Calculated properties

r²SCAN+D3(BJ)-ATM gives Be2PN3 (Cmc21) a computed E_g (direct) of 5.705 eV.